DFT results

substitutional W on the Al site at the Σ3 (111)[1$\bar{1}$0] symmetric tilt grain boundary of CsCl-type IrAl (one solute atom per 0.62 nm²) was studied in DFT-r2SCAN (remark: not checked against measurements), where its segregation energy from a substitutional site in bulk IrAl (negative if bound) (most stable site) equals -2.98 eV.